{"compound": "orthorhombic Cu-Ag compound Cu7Ag", "space_group": "Fmmm", "method": "r2SCAN meta-GGA", "mean Bader charge (Cu) [e]": 0.03, "mean Bader charge (Ag) [e]": -0.18}
{"compound": "rhombohedral Pb2SeS", "space_group": "R-3m", "method": "r²SCAN+rVV10", "distance to the next valence band [eV]": 1.52}
{"compound": "rhombohedral hafnium ruthenium antimonide (Hf3Ru4Sb)", "space_group": "R-3m", "method": "r2SCAN meta-GGA", "unscreened plasma energy of free electrons [eV]": 2.12, "lowest plasmon [eV]": 14.05, "sunlight absorbed by an opaque piece [%]": 50, "daylight through a 10 nm film [%]": 19, "width of hyperbolic range [eV]": 0.00, "mean interband ε2 from 800 to 2500 nm": 11}
{"compound": "AgScS2", "space_group": "R3m", "method": "r2SCAN meta-GGA", "mean Bader basin volume (Ag) [Å³]": 19.2, "mean Bader basin volume (Sc) [Å³]": 10.0, "mean Bader basin volume (S) [Å³]": 24.5}